DFT results

According to r²SCAN+rVV10, K2PuS3 (C2/m) has a formation energy of -1.73 eV/atom. According to r²SCAN+U, trigonal TlMnAlF$_6$ (P312, trigonal) has a formation energy of -3.14 eV/atom. At the r²SCAN level, GdZn3N3 (P63/mmc) shows a formation energy of -0.57 eV/atom. At the r²SCAN+U level, monoclinic Rb$_2$Tl$_3$PuO$_6$ (C2/m, monoclinic) shows a formation energy of -1.70 eV/atom. According to r²SCAN, monoclinic Sc$_3$Au$_2$Ga$_4$ (C2/m, monoclinic) has a formation energy of -0.74 eV/atom. At the r²SCAN level, monoclinic Cu$_4$Au$_3$Ga$_2$ (C2/m, monoclinic) shows a formation energy of -0.06 eV/atom. According to r²SCAN, hexagonal LaAgPb (P6$_3$mc, hexagonal) has a formation energy of -0.62 eV/atom. At the r²SCAN+rVV10 level, monoclinic NpHCl$_5$ (C2/c, monoclinic) shows a formation energy of -1.69 eV/atom. At the r²SCAN+rVV10 level, trigonal RbNaCdSe$_2$ (P3m1, trigonal) shows a formation energy of -1.11 eV/atom. According to r²SCAN, orthorhombic MgPtAl$_2$ (Cmcm, orthorhombic) has a formation energy of -0.77 eV/atom. At the r²SCAN level, triclinic K$_3$Sc(IO$_3$)$_6$ (P$\bar{1}$, triclinic) shows a formation energy of -1.02 eV/atom. According to r²SCAN, monoclinic Ag$_2$Al$_2$SnS$_6$ (C2/m, monoclinic) has a formation energy of -0.73 eV/atom. At the r²SCAN+rVV10 level, KNa3Au2Sb2 (Pm) shows a formation energy of -0.51 eV/atom. According to r²SCAN, Sc5RuRh4 (P4/mmm) has a formation energy of -0.99 eV/atom. According to r²SCAN, tetragonal TiGaAl (I4$_1$/amd, tetragonal) has a formation energy of -0.48 eV/atom. At the r²SCAN level, cubic LiNbOsGe (F$\bar{4}$3m, cubic) shows a formation energy of -0.42 eV/atom. According to r²SCAN, Ba2GaNbO6 (R-3m) has a formation energy of -2.90 eV/atom. At the r²SCAN level, orthorhombic MoCrAs$_2$ (Imm2, orthorhombic) shows a formation energy of -0.21 eV/atom. According to r²SCAN, cubic Pt$_4$InSn$_{12}$ (Im$\bar{3}$, cubic) has a formation energy of -0.26 eV/atom. According to r²SCAN, orthorhombic Sr$_2$AlSi$_3$ (Imm2, orthorhombic) has a formation energy of -0.41 eV/atom. At the r²SCAN+rVV10 level, C7H9Br4NTi (Aea2) shows a formation energy of -0.39 eV/atom. At the r²SCAN level, hexagonal ordered Ba$_{0.5}$Sr$_{0.5}$Hg$_2$ (P6/mmm, hexagonal) shows a formation energy of -0.57 eV/atom. According to r²SCAN+U, TlVW2O8 (P-3m1) has a formation energy of -2.12 eV/atom. At the r²SCAN level, Mn5Fe3 (Cmmm) shows a formation energy of 0.07 eV/atom.